| crystal | symmetry | system | method | result |
|---|---|---|---|---|
| Mg3Se2S | P-3m1, No. 164 | temperature: 300 | r2SCAN | lattice thermal conductivity along the most conductive direction at room temperature (BTE, r2SCAN) 4.99 W/(m·K); isotope-pure κph at room temperature, averaged over directions (BTE, r2SCAN) 4.99 W/(m·K); 4ph scattering rate Γ_4ph normalised by the total rate for heat-carrying modes at room temperature (BTE with r2SCAN force constants) 10.7 %; phonon MFP at 50% of cumulative κL at room temperature from the Boltzmann transport equation with r2SCAN 20.1 nm; lattice contribution to the thermal conductivity along a at room temperature (Boltzmann transport, r2SCAN functional) 4.99 W/(m·K); b-axis lattice thermal conductivity at room temperature from the Boltzmann transport equation with r2SCAN 4.99 W/(m·K) |
| Ag2GaAlO4 | P-3m1 | - | r2SCAN | lattice thermal conductivity along the most conductive direction at room temperature (BTE, r2SCAN) 28.24 W/(m·K) |
| BaGe2 | Pnma | - | r2SCAN+rVV10 | lattice thermal conductivity along the most conductive direction at room temperature (BTE, r2SCAN) 1.31 W/(m·K) |
| barium indium oxide (Ba3In2O6) | I4/mmm, No. 139 | - | r2SCAN | lattice thermal conductivity along the most conductive direction at room temperature (BTE, r2SCAN) 2.62 W/(m·K) |